formula & space group & case & method & remark & defect formation enthalpy ΔH_f [eV] \\
\hline
ZrGe5N8 & I-4 & neutral Ge vacancy (site 2 of 2), 28-atom cell, from the pure elements & HSE06 & doubtful: it includes the strain energy of another functional's geometry & 6.39 \\
Co8NiB2Si4 & I-42m & neutral Co vacancy, 30-atom cell, from the pure elements & MACE-MPA-0 (machine-learned potential) & - & 1.21 \\